First-principles data

crystal, symmetry, case, method, remark, result, measured
high-pressure clinoenstatite (MgSiO3), C2/c, "Li on Mg's site, site 4e at 0 0.73 0.25", r2SCAN with HSE06 band edges, further charges may be stable, transition level above valence band (0/-1) 1.83 eV; transition level below conduction band (0/-1) 4.81 eV, -
IGZO (InGaZnO4), "P2/m, #10", "N replacing O next to a F interstitial defect, an ordered alloy", DFT-HSE06, N_O–F_i can rearrange into a lower defect, transition level above valence band (-1/-2) 2.49 eV; transition level below conduction band (-1/-2) 0.49 eV, -
BeZnGe2As4, "I-42m, #121", vacancy on the Zn sublattice, r2SCAN with HSE06 band edges, -, transition level above valence band (0/-1) 0.11 eV; transition level below conduction band (0/-1) 0.36 eV; transition level above valence band (-1/-2) 0.40 eV; transition level below conduction band (-1/-2) 0.06 eV, -
ε-Bi2O3, Pccn, interstitial O, DFT-HSE06, -, transition level above valence band (-1/-2) 1.32 eV; transition level below conduction band (-1/-2) 1.95 eV, -
TbErAg2Se4, "Cmm2, #35", vacancy on the Ag sublattice, DD-RSH-CAM, 4f levels left out, transition level above valence band (0/-1) 0.02 eV; transition level below conduction band (0/-1) 2.03 eV, -
lithium calcium germanate (Li2CaGeO4), "I-42m, #121", vacancy on the Ca sublattice, DFT-HSE06, -, transition level above valence band (+2/-1) 0.96 eV; transition level below conduction band (+2/-1) 5.22 eV; transition level above valence band (-1/-2) 1.14 eV; transition level below conduction band (-1/-2) 5.03 eV, -
wurtzite aluminum nitride, "P63mc, #186", Mg replacing Al next to a vacancy on the Al sublattice, DFT-HSE06, Mg_Al–v_Al(-4) may not be converged; Mg_Al–v_Al can rearrange into a lower defect, transition level above valence band (-3/-4) 3.39 eV; transition level below conduction band (-3/-4) 2.21 eV, -
Cd3BeTe4, P-43m, Pr on Cd's site, DFT-HSE06, further charges may be stable; 4f levels left out, transition level above valence band (+1/-1) 1.99 eV; transition level below conduction band (+1/-1) 0.11 eV, -
ScSbSe3, "P21/m, #11", "Sb antisite on the Se site, site 2e at 0.4 0.25 0.16", r2SCAN+rVV10 with HSE06 band edges, -, transition level above valence band (0/-1) 0.03 eV; transition level below conduction band (0/-1) 1.10 eV, -
15R-SiC, R3m, "B on C's site, site 3a at 0 0 0.05", r2SCAN with HSE06 band edges, further charges may be stable, transition level above valence band (0/-1) 0.92 eV; transition level below conduction band (0/-1) 1.93 eV, "SiC (15R, R3m): defect level above the valence band 0.39 eV (for B, acceptor, thermal ionisation), defect level above the valence band 0.73 eV (for B, acceptor, optical ionisation)"
Cd2Ge2As3P, "C2, #5", Co replacing Ge, r2SCAN+rVV10 with HSE06 band edges, -, transition level above valence band (-1/-2) 0.60 eV; transition level below conduction band (-1/-2) 0.22 eV, -
Bi3InO6, "R-3, #148", Pb replacing Bi, r2SCAN with HSE06 band edges, -, transition level above valence band (+1/-1) 1.08 eV; transition level below conduction band (+1/-1) 2.31 eV, -